First-principles data

orthorhombic CsK2O4RbZn2 (space group Amm2) | rMS-RPBEl | formation energy referenced to the I4mm phases of RbKZnO2 and CsKZnO2: 2.561 meV per atom